First-principles data

Compound	Case	Theory	Remark	Formation energy relative to monoclinic P21/c bulk and gas-phase H₂O at 0 K [meV per cation]
freestanding (110)-oriented monoclinic ZrO₂ (P21/c) thin film with a thickness of 8 cation layers	39 Å² surface cell, 4 H₂O added to each of the top and bottom faces	PBEsol on r2SCAN+rVV10 geometries	not checked against measurements	-206.3
a free-standing (-101) film of 8 cation layers cut from monoclinic (P21/c) Hf0.5Zr0.5O2	Hf and Zr in alternate planes, with 1 H2O taken up on each face per 35 Å² cell	one-shot HSE06 on r2SCAN+rVV10 orbitals and geometries	not checked against measurements	167.1